{"formula": "orthorhombic ZnSiN2", "sg": "Pna21", "case": "interstitial Ag", "xc": "r2SCAN, against HSE06's band edges", "defect donor level below the conduction band edge [eV]": 0.41, "acceptor charge transition level referenced to the VBM [eV]": 4.44, "depth of the deepest CTL from the closest band edge [eV]": 0.68}